Crystal  Space group  Case  Functional  Remark  Result
PtSnO4(110) surface  #109  11.6 Å thick  r²SCAN+rVV10  -  VBM depth below vacuum 7.0 eV
SrScAgSSe2  Cmcm  -  PBEsol  -  cell volume per atom 22 Å3/atom
Rb2PdSSe  Imm2  -  PET-OMAD-S (machine-learned potential)  -  cell volume per atom 27 Å3/atom
CuIr2La2(100) surface  #71  8.6 Å thick  BEEF-vdW  doubtful: it includes the strain energy of another functional's geometry  surface energy per unit area 1.1 J/m²
VGe2  #180  -  MGGAC  -  density of states within about 0.4 eV of the Fermi energy 0.475 states/eV per atom
Ga6PtCuPd8Ce4  #121  -  r2SCAN  doubtful: the cells may be in different spin or electronic states, so their differences needn't come from the stated change  density of states within about 0.4 eV of the Fermi energy 0.702 states/eV per atom; spin polarization around the Fermi energy 32.96 %; largest local spin magnetic moment μ_spin 0.896 μ_B
ordered Sn0.5Ge0.25Si0.25(010) surface  #6  14.8 Å layer with hydrogen surface passivation  r2SCAN  -  slab thickness between the outermost non-H nuclei 13.14 Å; d_min (non-H atoms only) 2.410 Å
Al2BiTiO6  #146  point defect Zr_Ti, site fraction 1/4  r2SCAN  -  spin polarization around the Fermi energy 95.11 %; total spin magnetic moment of the cell 4 μ_B; largest local spin magnetic moment μ_spin 1.005 μ_B
TiNb3C2Ge2  #156  -  LDA  -  density of states within about 0.4 eV of the Fermi energy 0.472 states/eV per atom
Al3CuNi2  #11  point defect Cu_Ni^× (site 1 of 2), 24-atom supercell, elemental reference states  WC  doubtful: it includes the strain energy of another functional's geometry  defect formation energy 1.0 eV
IrNb  -  slab cut parallel to the (001) plane, thickness of about 10 Å, with substitution of the outermost Nb by V  PBEsol  -  workfunction 4.4 eV
CaKRbH4  #107  point defect V_H^× (site 3 of 3), 35-atom supercell, elemental reference states  r2SCAN  -  defect formation energy 1.3 eV
Hf6NO  #148  -  PBEsol  -  density of states within about 0.4 eV of the Fermi energy 0.552 states/eV per atom
RhIrBaP2(100) surface  #119  3.9 Å thick  BLYP  -  density of states within about 0.2 eV of the Fermi energy 1.054 states/eV per atom
AlIn7P7As  #6  point defect V_P^× (site 3 of 7), 32-atom supercell, elemental reference states  HSE06  doubtful: it includes the strain energy of another functional's geometry  defect formation energy 2.9 eV
Zn4Th  #139  point defect Al_Zn (4-fold site), site fraction 1/20  PET-OMat-S (machine-learned potential)  -  substitution energy E_sub -0.4 eV
Sn2GaAu2(010) surface  #36  13.0 Å thick  r²SCAN+SOC  -  workfunction 4.3 eV
Ru2LaSiAs(100) surface  #107  8.4 Å thick  r2SCAN  -  mean distance to the closest neighbouring atom 2.489 Å; film thickness measured between the outermost atomic centers 6.673 Å; minimum distance between any two atoms 2.300 Å
Mn3NbTi2  #123  -  r2SCAN  -  density of states within about 0.4 eV of the Fermi energy 0.987 states/eV per atom
CdAg2P2S6  -  point defect P_Ag^× in a sheet, 33-atom host supercell  HISS  doubtful  E_vac − E_CBM 3.7 eV
AlTi2(010) surface  #62  9.0 Å thick  HSEsol  doubtful: it includes the strain energy of another functional's geometry  surface energy per unit area 2.3 J/m²
FeNaO2  #7  point defect Sn_Fe, site fraction 1/8  PBEsol+DMFT  -  long-time d-shell moment in the paramagnet (maximum over sites) 4.673 μ_B; highest instantaneous on-site magnetic moment of the d electrons 4.703 μ_B
Ge2Si5C  Cm  (010) surface, 3.7 Å film  HSE06  -  calculated band gap Eg 0.6 eV
MnTiSb(100) surface  #129  6.1 Å thick  r2SCAN  doubtful  magnetic moment per atom 0.3 μ_B/atom
Fe6B2Si  #71  point defect Co_Fe (10-fold site), site fraction 1/24  HSEsol  -  density of states within about 0.4 eV of the Fermi energy 0.305 states/eV per atom; spin polarization around the Fermi energy -28.01 %; total spin magnetic moment of the cell 62.23 μ_B; largest local spin magnetic moment μ_spin 2.939 μ_B
PbGe2F6  #12  -  DSH  -  calculated maximum gap around the Fermi energy 5.831 eV; calculated occupied-unoccupied gap 5.831 eV
B19 IrW(110) surface  #51  3.5 Å thick  r²SCAN+SOC  -  surface energy per unit area 3.3 J/m²
Pt12TaY3  #123  point defect Ta_Y^× (site 2 of 2), 32-atom supercell, elemental reference states  r²SCAN+SOC  doubtful: it includes the strain energy of another functional's geometry  defect formation energy 1.3 eV
YHf4Ru5  P4/mmm  (110) surface, 6.9 Å film  PBEsol  -  workfunction 4.4 eV
Zn5CdS4Se2  #6  point defect S_Se^× (site 1 of 2), 24-atom supercell, elemental reference states  MACE-MPA-0+D3(BJ) (machine-learned potential)  -  defect formation energy -0.3 eV
NiIrSe4  #12  freestanding sheet, layer number N = 1  rVV10  -  heat of formation -0.1 eV per atom
Nb2Mo3S7Se3  -  neutral Nb-on-Se antisite (site 2 of 3) in a sheet, 30-atom cell, from the pure elements  PBEsol  -  defect formation energy 3.1 eV